HoOCl (R-3m, No. 166), orbitals: Cl Ho O by r²SCAN+rVV10 (remark: 4f moments left out) → areal magnetization of an isolated monolayer 0 μB per nm²